We ran MACE-MPA-0 (machine-learned potential) on Ti5Ga6 in Cmmm and found that its lowest optical phonon at the zone centre (negative if imaginary) is 54.48 cm⁻¹. We ran HSE06 on intermetallic Hf3Co4Al in R-3m and found that its lowest optical phonon at the zone centre (negative if imaginary) is 108.1 cm⁻¹.